DFT results

hybrid DFT (HSE06) gives O vacancy with 2 added H atoms near the amorphous Al$_2$O$_3$/amorphous InGaZnO$_4$ interface (6.6 Å into the amorphous InGaZnO4 from interface 2) (remark: one site in one model; the passivant doesn't stay bonded at the defect) a net spin moment of the cell at charge +4 of 0.00 Bohr magnetons.
transition-state theory on r2SCAN+rVV10 predicts that the reaction N-H* + HfCp(NMe2)3 → N-Hf(C5H5)(NMe2)2* + HNMe2 (HfCp(NMe2)3 = (cyclopentadienyl)tris(dimethylamido)hafnium) at a full inhibitor layer of acetic acid (bound by AcOH + NH2* → C2H3O2* + NH3; 4.3 per nm²) on amorphous Si$_3$N$_4$ with 4.3×10¹⁴ cm⁻² NH$_2$ and 4.3×10¹⁴ cm⁻² NH (1.16 nm² cell, gas at 10 Pa) (remark: not checked against measurements; a spectator ligand has slipped on or left its metal; from a constrained structure, not a true saddle; its edge-sharing tetrahedra may be unusually reactive; one patch of a glass that a learned potential made; the slab has a lower form; with estimated vibrations) has a log10(net TOF / s⁻¹) at 150 °C, without competing reactions of -20.6, a log10(net TOF / s⁻¹) at 250 °C, without competing reactions of -17.5 and a log10(net TOF / s⁻¹) at 350 °C, without competing reactions of -15.4.
DFT (r2SCAN) gives a Zn atom (bonded to 4 O; 2.37 Å from the defect) at an O vacancy holding one H (charge -1; as H on metal; the missing O was bonded to 1 In, 2 Ga and 1 Zn; nearest metals Ga at 1.7 Å, Ga at 1.7 Å, Zn at 1.9 Å, In at 2.6 Å and Ga at 3.2 Å) in amorphous In-Ga-Zn oxide (In:Ga:Zn = 1:3:6) (remark: such values missed their lab check; a learned potential made the glass; metals trap two of the electrons, and in HSE06 such forms are almost never as stable as charge +1) a ⁶⁷Zn quadrupole coupling constant (C_Q) of 36.4 MHz and an electric field gradient asymmetry parameter of 0.55.
PBE0-D3(BJ)/SMD//B3LYP-D4 predicts that the aqueous cleavage of the Ge-Ge bond of GeH2(GeH3)-GeH3 (a cluster model of germanium) by HF with HCl (3 further explicit waters, etchant at 1 mol/L, its parts already together, an alternative to the lowest path found, dissociative path) (remark: this method missed its lab check; rough, as a constrained structure stands in for a saddle; ωB97M-V's barriers for Ge and SiGe are far above those from measured etch rates) has a Δ‡G at 25 °C (greatest increase from the reactants or any preceding local minimum) of 170.2 kJ mol⁻¹.
LAK on r2SCAN geometries predicts that an H atom (neighbours Ga at 1.62 Å (which has 3 O), In at 2.21 Å (5 O); nearest O at 2.58 and 2.96 Å) at an O vacancy holding two H (charge +2; as one H on metal and a hydroxyl; the missing O was bonded to 2 In and 1 Ga; nearest metals Ga at 1.8 Å, In at 2.1 Å, In at 3.0 Å, Ga at 3.7 Å and Ga at 3.7 Å) in amorphous InGaZnO$_4$ (a-InGaZnO$_4$) (remark: such values missed their lab check, which had only other elements; a learned potential made the glass) has a C_Q(²H) of 0.062 MHz and an electric field gradient asymmetry parameter of 0.34.
hybrid DFT (HSE06) gives interstitial Cu in wurtzite CdS (space group P63mc) (with the pure elements as reservoirs) (remark: a lower state may be missing; not checked against measurements) a formation energy ΔE$_f$ with the Fermi level at the center of the bandgap of 0.46 eV, an equilibrium charge state for a mid-gap Fermi level of 1 e and an E$_f$(q = +1, E$_F$ = E$_{VBM}$) of -0.65 eV.
a collision-limit estimate on PBE0-D3(BJ) predicts that the gas-phase reaction GeMe3Cl → GeMe3 + Cl (remark: not checked against measurements) has an upper-bound log10 k(p→∞) at 200 °C, with k in s⁻¹ of -30.7, an upper-bound log10 k(p→∞) at 300 °C, with k in s⁻¹ of -22.4 and an upper-bound log10 k(p→∞) at 400 °C, with k in s⁻¹ of -16.6.
rev-vdW-DF2 predicts that a parallel bilayer of HfSe2 midway between AbC AbC and AbC BcA stacking (sites lettered from the bottom, anions in capitals) (remark: not checked against measurements; sensitive to the choice of valence shells) has a relative energy with respect to AbC AbC stacking of 31.52 meV per unit cell and a van der Waals gap (distance between facing atomic planes) of 3.200 Å.
scalar-relativistic r2SCAN gives an isolated neutral Ge–Nb atom pair (lowest electronic state found, relative to the separate atoms) (remark: not checked against measurements) a V(r = 0.3 Å) of 8339.4 eV, a V(r = 0.35 Å) of 5622.7 eV, a V(r = 0.4 Å) of 3888.2 eV, a V(r = 0.45 Å) of 2786.0 eV, a V(r = 0.5 Å) of 2061.5 eV and a V(r = 0.6 Å) of 1098.3 eV.
r2SCAN+rVV10 gives initially clean Pt(111) after adsorption of 1.2 H atoms per nm² (0.80 nm² cell) (remark: r2SCAN+rVV10's magnetism here may be an artefact) a mean Bader charge before modification of surface Pt bonded to 1 H of the added atoms of -0.05 e, a ⟨q$_{Bader}$⟩ after modification, surface Pt coordinated by 1 added H of -0.03 e, a mean Pt–Pt back-bond length before modification, for back bonds that stay intact, surface Pt bonded to 1 of the added H of 2.782 Å and a mean bond distance from surface Pt carrying 1 added H to its back-bonded Pt neighbours, intact bonds, after modification of 2.815 Å.
RPBE//rev-vdW-DF2 gives CH$_3$C(C)CH* dissociation into CH$_3$CC* and CH* on the Al/Sc-terminated Al$_3$Sc(111) surface (remark: not checked against measurements) a Δ$_r$E for separately adsorbed species of 0.92 eV.
ωB97M-V//ωB97X-D3(BJ) gives the gas-phase ion-pair formation e⁻ + B(SMe)3 → B(SMe)2⁺ + SMe⁻ + e⁻ (remark: not checked against measurements) a thermodynamic threshold energy at 0 K of 8.73 eV.
transition-state theory on optB88-vdW//r2SCAN+rVV10 (no better than guessing on published processes) gives the initial uptake of tris(dimethylamino)silane after the inhibitor aniline (100 Pa; a layer with a one-molecule gap in each cell wherever it stays) on clean ruthenium (0001) versus OH-terminated amorphous SiO$_2$ (4.1 OH/nm²) (precursor at 10 Pa) (remark: r2SCAN+rVV10 missed its lab check on sticking probabilities; first steps on ideal surfaces, not a film's selectivity; one patch of a glass that a learned potential made; the slab has a lower form; this approach missed its lab check on selectivity; uptake on Ru(0001) may be too high) a log10[uptake rate on Ru(0001) / uptake rate on SiO$_2$] at 150 °C of 0.2, a log10[uptake rate on Ru(0001) / uptake rate on SiO$_2$] at 250 °C of 1.2 and a log10[uptake rate on Ru(0001) / uptake rate on SiO$_2$] at 350 °C of 2.2.
r2SCAN+rVV10 predicts that a surface Ru atom (bonded to 6 Al and 4 Ru, and to Cl of the adsorbate; level with the adsorbate-free surface's top heavy atom) beside intact adsorbed WOCl4 on bare RuAl(110) (coverage 1.00 per nm²) (remark: at best metastable, as a reacted form is lower) has a shortest Ru–Al bond length of 2.48 Å, a distance from Ru to its farthest bonded Al neighbor of 2.68 Å, a length of the shortest ruthenium–ruthenium bond of 2.97 Å, a length of the longest ruthenium–ruthenium bond of 3.03 Å and a surface–adsorbate Ru–Cl bond length of 2.54 Å.
PBE0-D3(BJ)//ωB97X-D3(BJ) gives the gas-phase dissociative electron attachment e⁻ + AsMe2(NHMe) → AsMe(NHMe) + CH3⁻ (remark: not checked against measurements) a thermodynamic threshold energy at 0 K of 2.60 eV.
BEEF-vdW on rev-vdW-DF2 geometries predicts that an ordered monolayer of the carboxylic acid C13H26O2 (R-COOH → RCOO* + ½ H2, R = dodecyl) on Cu(100) (clean surface) (5.26 molecules per nm², 2 per cell) (remark: not checked against measurements) has a per-molecule reaction energy ΔE$_r$ (from the uncoated surface and gaseous reactant, ΔE$_r$ < 0 favorable) of -1.29 eV and a φ (uncoated substrate) of 4.74 eV.
hybrid DFT (HSE06) predicts that the Se adatom on the S side of free-standing monolayer Janus 2H-WSSe (remark: not checked against measurements) has a binding energy of the free neutral atom to the sheet (positive if bound) of 1.00 eV.
r2SCAN-D4//ωB97X-D3(BJ) gives the gas-phase dissociative electron attachment e⁻ + InCl(OH) → In(OH)⁻ + Cl (remark: not checked against measurements) a thermodynamic threshold energy at 0 K of 2.00 eV.
DFT (r2SCAN) gives wurtzite-structure Al$_{0.67}$Sc$_{0.33}$N with 16.7% of its cation sites occupied by Y ((0001) film at +3% biaxial strain, one quasi-random Al24Sc16Y8N48 cell) (remark: not checked against measurements) an a lattice parameter of 3.506 Å and a cell parameter c of 4.801 Å.
r2SCAN+rVV10 predicts that wurtzite-type GaN ((0001) film at -1% biaxial strain, uniform polarization reversal through the layered hexagonal structure) has a half of the polarisation reversal 2P_s along the c-axis of 138.2 μC cm⁻², a mean anion displacement relative to the cations of 1.308 Å and a path-averaged dynamical charge of the anion of -2.94 e.
DFT (r2SCAN) predicts that a Zn atom (bonded to 4 O; 2.57 Å from the defect) at an O vacancy holding one H (charge +1; as H on metal; the missing O was bonded to 2 In, 1 Ga and 1 Zn; nearest metals Ga at 1.9 Å, In at 2.4 Å, In at 2.5 Å, Zn at 2.6 Å and In at 3.4 Å) in amorphous In-Ga-Zn-O (In:Ga:Zn = 3:1:1) (remark: such values missed their lab check; a learned potential made the glass) has a ⁶⁷Zn quadrupole coupling constant (C_Q) of -29.1 MHz and an electric field gradient asymmetry parameter of 0.69.
r2SCAN-D4/SMD//B3LYP-D4 with no outer waters gives the aqueous conversion of [TeCl(OH)3(H2O)2] (distorted octahedral, singlet) to [TeCl(OH)3] (seesaw, singlet) (balanced by liquid water) (remark: not checked against measurements) a Gibbs energy change under standard-state conditions at 25 °C of -15.0 kJ mol⁻¹.
HSE06 on r2SCAN+rVV10 geometries gives (Mg, Zr)-codoped AlN in the rocksalt structure (12.5% and 12.5% of cation sites, respectively) (stress-free, one quasi-random Al36Mg6Zr6N48 cell) (remark: the same calculation in r2SCAN+rVV10 missed its lab check) an energy relative to the wurtzite phase of 168.2 meV per formula unit.
TASK predicts that H interstitial near the amorphous Al$_2$O$_3$/amorphous InGa$_3$Zn$_2$O$_8$ interface (2.4 Å into the amorphous Al2O3 from interface 2, bonded to 1 O at charge +1, bonded to 2 Al at charge -1) (remark: one site in one model; a metastable level in HSE06; the same calculation in HSE06 missed its lab check) has a trap energy E$_T$ − E$_V$ for the 0/-1 transition, with respect to the a-InGa$_3$Zn$_2$O$_8$ valence band of 1.40 eV.
r2SCAN + Landauer transport predicts that Cl at the Σ5 (310)[001] symmetric tilt grain boundary in bcc Mo (substituting for Mo, 6.37 solute atoms per nm²) (remark: this method missed its lab check on pure metals' clean boundaries; the solute changed the boundary's structure; may not be converged) has a change in specific resistance relative to the clean grain boundary of 0.76 fΩ m², a RA product of 1.43 fΩ m², a mean electron reflection probability of 63.7 % and a Landauer G/A of 0.4458 ×10¹⁵ S/m².
RPBE//rev-vdW-DF2 gives cyclo[CCHCHCHCH]* → CHCHCHCHC* on W(110) (remark: not checked against measurements) a Δ$_r$E for separately adsorbed species of -1.02 eV.
LAK ΔSCF on r2SCAN geometries predicts that a Ga atom (neighbours O at 1.83, 1.84, 1.84 and 1.89 Å; nearest metal Zn at 2.96 Å) in non-crystalline Ga-Zn oxide of metal composition Ga:Zn = 1:5 (defect-free, quenched sample 2) (remark: not checked against measurements; a learned potential made the glass) has a ΔBE(Ga 2p) relative to the Ga mean in the defect-free film of -0.19 eV.
LAK predicts that ZrVP (space group Pnma, no. 62) (r2SCAN structure, axes b < a < c) has a (ρ₀λ)_a, constant mean free path of 21.4 ×10⁻¹⁶ Ω m², a ρ₀λ product along b (constant mean free path approximation) of 26.3 ×10⁻¹⁶ Ω m², a c-axis ρ₀λ figure of merit in the constant-mean-free-path approximation of 22.6 ×10⁻¹⁶ Ω m² and a ρ$_{0λ}$ from the directionally averaged conductivity in the constant-mean-free-path approximation of 23.3 ×10⁻¹⁶ Ω m².
ωB97M-V/SMD//B3LYP-D4 predicts that the transformation of CH$_3$C(O)OOH plus SiHF(OH)$_2$ into CH$_3$COOH plus SiF(OH)$_3$ under aqueous conditions (undissociated molecules at 1 mol/L in pure water, no explicit solvent) (remark: checked against only a few measurements) has a reaction Gibbs energy Δ$_r$G at 25 °C of -447.6 kJ mol⁻¹ and an electronic energy change of the reaction of -455.6 kJ mol⁻¹.
DFT (r2SCAN) predicts that H interstitial in amorphous In-Ga-O (In:Ga = 1:2) (charge +1, as a hydroxyl whose O is bonded to Ga at 1.85 Å, In at 2.15 Å, with the next O 2.04 Å from H) (remark: a learned potential made the glass; this method's wavenumbers just missed their lab check) has a ν_O-H (harmonic) of 3552 cm-1, a bond length d(O-H) of 0.974 Å and a Bader charge of the hydrogen atom of 0.61 e.
r2SCAN+rVV10//rev-vdW-DF2 gives the surface dissociation step H$_2$(ad) → 2 H(ad) on ruthenium(10$\bar{1}$1) (remark: the same calculation in rev-vdW-DF2 missed its lab check; it probably has a faster way to split) an activation barrier relative to the adsorbed reactant of 0.02 eV and an apparent activation barrier, referenced to the gas-phase reactant of -0.67 eV.
PBE0-D3(BJ)/SMD//B3LYP-D4 predicts that Si nitride Si-N bond cleavage by HF + H$_3$O⁺ (Si(NHSiH$_3$)$_2$F-NHSiH$_3$ cluster, water as solvent) (3 further explicit waters, etchant at 1 mol/L, its parts already together, associative path) (remark: this method missed its lab check; the change with temperature is unreliable; ωB97M-V's Si-N barriers are far below those from measured etch rates) has a log₁₀(k$_{TST}$/s⁻¹) per bond (80 °C, [preassociated etchant] = 1 M) of 6.2.